{"compound": "Y2Ni4CuAs3", "space_group": "P-4m2", "system": "neutral Y interstitial, 30-atom cell, from the pure elements", "method": "MS1", "remark": "doubtful: it includes the strain energy of another functional's geometry", "formation energy E_f [eV]": 3.39}
{"compound": "In8P6AsSb", "space_group": "Pm", "system": "In_{i}^×, 32-atom cell, from the pure elements", "method": "GAM", "remark": "doubtful: it includes the strain energy of another functional's geometry", "formation energy E_f [eV]": 3.77}